Simulation summary

compound & symmetry & system & method & result \\
\hline
MnZn2WO6 & P1 & magnetic ordering: UUD & r2SCAN meta-GGA & total magnetic moment per atom 0.17 μB per atom \\
InBi4Se7 & P-3m1 & - & rVV10 & G_Hill 16.76 GPa; isotropic Young's modulus in the Voigt–Reuss–Hill (VRH) scheme 43.87 GPa; C11 69.69 GPa; C12 26.89 GPa; C13 28.38 GPa; C33 44.47 GPa \\
MgNiGaO4 & Imma & -0.5% (100) biaxial strain & DFT (PBEsol) & total magnetic moment per atom 0.14 μB per atom \\
Y2SiCrO8 & I-4 & - & mBJ & strong-absorption edge at α = 10 × 10⁴ cm⁻¹ 2.246 eV; 589 nm reflectivity 19.49 %; n(589 nm) 2.520; k at 589 nm 0.359; n(193 nm) 2.188; k at 193 nm 0.740 \\
Pb2Ge3C & Cm & - & DFT (PBEsol) & density of states N(E) averaged over approximately E_F ± 0.2 eV 0.146 states/eV per atom \\
LiAl2IO6 & R3 & - & PET-OMat-S (machine-learned potential) & G_Hill 58.43 GPa; isotropic Young's modulus in the Voigt–Reuss–Hill (VRH) scheme 149.8 GPa; C11 236.8 GPa; C12 102.0 GPa; C13 40.98 GPa; C33 204.3 GPa \\
TiS2 & Pa-3 & - & DFT-LDA & density of states N(E) averaged over approximately E_F ± 0.4 eV 0.648 states/eV per atom; relative energy (octahedral 1T polymorph taken as zero) 294.2 meV per atom; G_Hill 35.34 GPa; isotropic Young's modulus in the Voigt–Reuss–Hill (VRH) scheme 96.58 GPa; polycrystalline Poisson's ratio ν (Hill average) 0.366; longitudinal acoustic velocity (polycrystalline average) 6.791 km s⁻¹ \\
PbZn5S5Se & P3m1 & - & HSE06 hybrid DFT & theoretical E_g 1.48 eV \\